DFT results

crystal & symmetry & case & theory & PBEsol decomposition energy ΔE$_{decomp}$ (compound minus competing-phase mixture) [meV/atom] \\
\hline
Cs1 I5 La2 & I4/mcm & compare: mixture & PBEsol against the same mixture & 48 \\
C1 N1 Ta2 & R-3m & compare: mixture & PBEsol against the same mixture & 100 \\
Li2Fe4S7 & P1 & compare: mixture & PBEsol against the same mixture & 215 \\
Ni3 Si1 Zr2 & P6$_{3}$/mmc & compare: mixture & PBEsol against the same mixture & 41 \\
F6 Sn1 Th1 & P3 & compare: mixture & PBEsol against the same mixture & 26 \\
F6 Fr2 Ge1 Rn1 & I4/mmm & compare: mixture & PBEsol against the same mixture & 28 \\
Lu1 N1 S2 Zr1 & P2$_{1}$/c & compare: mixture & PBEsol against the same mixture & 71 \\
Bi4O5Se & P2/c & compare: mixture & PBEsol against the same mixture & 31 \\
As1 Ca1 Cu1 & P6$_{3}$/mmc & compare: mixture & PBEsol against the same mixture & -93 \\
Ba2 Br2 Cu3 O4 & I4/mmm & compare: mixture & PBEsol against the same mixture & 6 \\
shandite-type Ni3Pb2Se2 & R-3m & compare: mixture & PBEsol against the same mixture & 47 \\
jadeite (NaAlSi2O6) & C2/c & compare: mixture & PBEsol against the same mixture & -12 \\
Cs1 In1 Te3 & P2$_{1}$/c & compare: mixture & PBEsol against the same mixture & 31 \\
RbMnFeS3 & C2221 & compare: mixture & PBEsol against the same mixture & -69 \\
rhombohedral KAsF6 & R-3 & compare: mixture & PBEsol against the same mixture & -224 \\
η-phase (Nb$_{3}$Ni$_{2}$Si) & - & compare: mixture & PBEsol against the same mixture & 47 \\
zinc metasilicate & Cmme & compare: mixture & PBEsol against the same mixture & 40 \\
La(OH)3·5H2O & Cm & compare: mixture & PBEsol against the same mixture & -3 \\
Mg3 N9 Nb2 Ti4 & I4$_{1}$/a & compare: mixture & PBEsol against the same mixture & 45 \\
K4 O4 Rh1 & I4/m & compare: mixture & PBEsol against the same mixture & -47 \\
B5 Mn1 Ta4 & Cmcm & compare: mixture & PBEsol against the same mixture & 37 \\
Co1 H3 O5 Ti1 & P1 & compare: mixture & PBEsol against the same mixture & 58 \\
B1 N5 Si2 Zn2 & P2$_{1}$ & compare: mixture & PBEsol against the same mixture & 114 \\
LaY2Ge6 & P-4m2 & compare: mixture & PBEsol against the same mixture & 25 \\